Simulation summary

TeSe2, neutral Te vacancy in a sheet, 36-atom cell, Se-rich by r2SCAN+rVV10 (remark: doubtful: it includes the strain energy of another functional's geometry) → ΔEf 3.24 eV
cubic PdCu₄In in F4̄3m, no. 216 by HISS → DOS within ~0.4 eV of EF 0.230 states/eV per atom
orthorhombic ordered Cs₀.₅Na₀.₅C in Pbcm, no. 57, N-for-C substitution (5-fold site), 1-in-16 replacement by r2SCAN+D3(BJ) → substitution energy -0.57 eV
brownmillerite Ca₂Al₂O₅, Ta-for-Ca substitution, 1-in-8 replacement by DD-RSH-CAM → calculated E_LUMO − E_HOMO 3.606 eV, total spin magnetic moment of the cell 1 μB, largest local spin magnetic moment μ_spin 0.746 μB
monoclinic Zr₂Ni₄AlSb in C2/m, no. 12 by optPBE-vdW → calculated bandgap 0.00 eV
orthorhombic Ca₅SbP₂ in Fmmm, no. 69, Bi-for-P substitution, 1-in-8 replacement by r²SCAN → substitution energy 1.46 eV
tetragonal PtAuCu₆ in P4/mmm, no. 123, Mn-for-Pt substitution, 1-in-4 replacement by PBEsol → DOS within ~0.4 eV of EF 0.326 states/eV per atom, spin polarisation of the electronic states near the Fermi level -20.05 %, total spin magnetic moment of the cell 4.044 μB, largest local spin magnetic moment μ_spin 3.663 μB
trigonal ZrNbCGe in P3̄m1, no. 164 by PBEsol → average volume per atom 15.1 Å3/atom